DFT results

- slab model of the orthorhombic Pbcn Hf0.5Zr0.5O2 (111) surface (free-standing, 5 cation layers), indices based on a 4.9 × 5.7 × 5.2 Å unit cell, layered Hf/Zr ordering, 2 adsorbed H2O per face, 48 Å² surface cell: one-shot HSE06 on r²SCAN+rVV10 orbitals and geometries (remark: not checked against measurements; it may have no barrier to the lower form; only metastable) ΔE vs. bulk m-phase (P21/c) and free H2O at 0 K 154.1 meV per cation